Crystal & Space group & Case & Theory & Result \\
\hline
Ni3CoGe2Si2 & Pm & +1% uniaxial strain parallel to [001] & DFT-PBEsol & DOS near E_F (about ±0.2 eV) 0.300 states/eV per atom; strain-induced change in total energy 0.531 meV per atom; axial stress under uniaxial loading (tensile positive) 1.326 GPa \\
LaCd4K & F-43m & - & DFT-PBEsol & DOS near E_F (about ±0.2 eV) 0.750 states/eV per atom \\